With r2SCAN, we obtain for SrCaSn6 (P-6m2) a width of hyperbolic range of 0.00 eV and a mean interband ε2 from 800 to 2500 nm of 44.
With r2SCAN, we obtain for GaAlBi (P21/m) a width of hyperbolic range of 0.00 eV and a mean interband ε2 from 800 to 2500 nm of 67.
With r2SCAN, we obtain for V2MnRu5 (I4/mmm) a width of hyperbolic range of 0.00 eV and a mean interband ε2 from 800 to 2500 nm of 66.
With r2SCAN, we obtain for Fe4CoSi (P4/mmm) a width of hyperbolic range of 0.00 eV and a mean interband ε2 from 800 to 2500 nm of 41.
With r2SCAN, we obtain for PdAl6Si2 (P-62m) a width of hyperbolic range of 0.00 eV and a mean interband ε2 from 800 to 2500 nm of 44.
Calculations on CaIr2Ga9 (P6/mmm) with r2SCAN yield a width of hyperbolic range of 0.00 eV and a mean interband ε2 from 800 to 2500 nm of 19.
Calculations on Ca2PtZn (P21/m) with r2SCAN yield a width of hyperbolic range of 0.00 eV and a mean interband ε2 from 800 to 2500 nm of 25.
With r2SCAN, we obtain for Zr3Rh2In3 (P-62m) a width of hyperbolic range of 0.00 eV and a mean interband ε2 from 800 to 2500 nm of 39.
Calculations on Mg5Au6Ga (Immm) with r2SCAN yield a width of hyperbolic range of 0.00 eV and a mean interband ε2 from 800 to 2500 nm of 47.
Calculations on Pt3AgZn4 (Pmmm) with r2SCAN yield a width of hyperbolic range of 0.00 eV and a mean interband ε2 from 800 to 2500 nm of 24.
With r2SCAN, we obtain for Y3Rh7Si4 (C2/m) a width of hyperbolic range of 0.00 eV and a mean interband ε2 from 800 to 2500 nm of 42.
Calculations on Hf2Zr3Al (Pmc21) with r2SCAN yield a width of hyperbolic range of 0.00 eV and a mean interband ε2 from 800 to 2500 nm of 46.
With r2SCAN, we obtain for Sc2NiRu5B2 (P4/mbm) a width of hyperbolic range of 0.00 eV and a mean interband ε2 from 800 to 2500 nm of 55.
With r²SCAN+rVV10, we obtain for BaSrLa2Se4 (P2/m) a width of hyperbolic range of 0.00 eV and a mean interband ε2 from 800 to 2500 nm of 2.6.
With r2SCAN, we obtain for TaNbAu2 (Cmm2) a width of hyperbolic range of 0.00 eV and a mean interband ε2 from 800 to 2500 nm of 31.
With r2SCAN, we obtain for Mg3Ag4Ga (R-3m) a width of hyperbolic range of 0.00 eV and a mean interband ε2 from 800 to 2500 nm of 20.
With r2SCAN, we obtain for Sr2InGe (Amm2) a width of hyperbolic range of 0.42 eV and a mean interband ε2 from 800 to 2500 nm of 8.6.
With r2SCAN, we obtain for Y2Ni3PtIn2 (P3m1) a width of hyperbolic range of 0.00 eV and a mean interband ε2 from 800 to 2500 nm of 33.
Calculations on Ca2Pd6BiSb (C2/m) with r2SCAN yield a width of hyperbolic range of 0.00 eV and a mean interband ε2 from 800 to 2500 nm of 31.
With r2SCAN, we obtain for Pd2CuZn3 (P-3m1) a width of hyperbolic range of 0.00 eV and a mean interband ε2 from 800 to 2500 nm of 23.
With r2SCAN, we obtain for Y6RhCu5 (Cmmm) a width of hyperbolic range of 0.00 eV and a mean interband ε2 from 800 to 2500 nm of 26.
With r2SCAN, we obtain for Ho7Au2Te2 (C2/m) a width of hyperbolic range of 0.00 eV and a mean interband ε2 from 800 to 2500 nm of 26.
Calculations on Sr2Pd4ZnGa3 (P-4m2) with r2SCAN yield a width of hyperbolic range of 0.00 eV and a mean interband ε2 from 800 to 2500 nm of 38.
With r2SCAN, we obtain for LaCo3Sn2 (P63/mmc) a width of hyperbolic range of 0.00 eV and a mean interband ε2 from 800 to 2500 nm of 38.